Simulation summary

harmonic transition-state theory on RPBE//rev-vdW-DF2 predicts that the reaction Ru(dmbd)(CO)3* → Ru(CO)3* + dmbd* on Ru(0001) precovered with 0.6 dmbd per nm² (1.59 nm² cell, dmbd: 2,3-dimethylbutadiene) (remark: a ligand is bound by another atom than usual; DFT didn't follow the whole path; may be too fast, as any rise to the separated fragments isn't counted) has a lg(k$_{fwd}$/s⁻¹) at 200 °C of 0.7, a lg(k$_{fwd}$/s⁻¹) at 300 °C of 2.9 and a lg(k$_{fwd}$/s⁻¹) at 400 °C of 4.4. harmonic transition-state theory on rev-vdW-DF2 predicts that the loss of one H atom from adsorbed AlHCl to the Mo(110) surface, leaving AlCl* and H* (remark: this method missed its lab check on barriers) has a lg(k$_{fwd}$/s⁻¹) at 200 °C of 11.6, a lg(k$_{fwd}$/s⁻¹) at 300 °C of 11.9, a lg(k$_{fwd}$/s⁻¹) at 400 °C of 12.1 and a log10 of the reverse rate constant in s⁻¹ at 300 °C, per site at unit coverages of 10.4.